Calculated properties

With r²SCAN, we obtain for V₄ZnC₂S (space group No. 187) a C11 of 352 GPa, a C12 of 79.2 GPa, a C13 of 121 GPa, a C33 of 278 GPa and a C44 of 127 GPa.

With r²SCAN, we obtain for Ag₆SiO₄(SeO₄) (space group No. 141) a C11 of 103 GPa, a C12 of 68.4 GPa, a C13 of 71.8 GPa, a C33 of 119 GPa, a C44 of 30.7 GPa and a C66 of 26.5 GPa.